{"compound": "Ca2Ag7AuP4", "space_group": "Pm", "method": "PET-MAD-S 1.6 (machine-learned potential)", "remark": "doubtful: the cell and its end members may not have kept one structure", "formation energy referenced to the P42/mnm phases of CaAg₄P₂ and CaAu₄P₂ [meV per atom]": -0.928}